Computed values

amorphous InGaZnO4, O atom (bonded to 3 In and 1 Zn; to 2 In and 2 Zn without the defect; 2.92 Å from the defect) at an O vacancy holding one H (charge -1; as H on metal; the missing O was bonded to 2 In, 1 Ga and 1 Zn; nearest metals In at 1.6 Å, In at 2.0 Å, Zn at 2.2 Å, Ga at 3.3 Å and Ga at 3.4 Å) / DFT (r2SCAN) (remark: such values missed their lab check; a learned potential made the glass; metals trap two of the electrons, and in HSE06 such forms are almost never as stable as charge +1) / nuclear quadrupole coupling constant C_Q of ¹⁷O -2.37 MHz / asymmetry parameter η of the electric field gradient tensor 0.57
tetragonal MoSi2 (moly disilicide) [#139] / RPBE + defect scattering theory (remark: not checked against measurements; this defect holds the excess only above a site fraction of about 4e-07 at 400 °C; only the initial slope, as a whole at.% may add far less; may not be converged with the cell's size; it's magnetic in only some functionals) / residual resistivity per at.% excess Mo in the dilute limit, with Mo_Si antisite defects 40.9 micro-ohm cm
Hf(OtBu)4 adsorbed on Mo(110), with half a layer of O in threefold hollows (2×1), coverage 0.55 per nm², reacted: split into HfC12H27O3 (on O) and C4H9O (on Mo), 1 Hf-O bond opened / rev-vdW-DF2 (remark: not checked against measurements; other products may be lower) / reaction energy for chemisorption from the gas, with reaction at the surface (negative = exothermic) -2.01 eV
amorphous In-Ga oxide (In:Ga = 3:1), O atom (bonded to 2 In and 1 Ga; 3.20 Å from the defect) at an O vacancy (charge +2; the missing O was bonded to 3 In; nearest metals In at 2.3 Å, In at 2.4 Å, In at 2.5 Å, In at 2.8 Å and Ga at 3.7 Å) / DFT (r2SCAN) (remark: not checked against measurements; a learned potential made the glass; without the cell's charged background, about 0.2 eV higher per unit of positive charge; with the core hole its sign may differ) / O 1s binding energy shift in the initial-state approximation, relative to the O mean in the pristine film 0.26 eV / O 1s BE shift (initial state only, same atom, defective minus pristine) -0.03 eV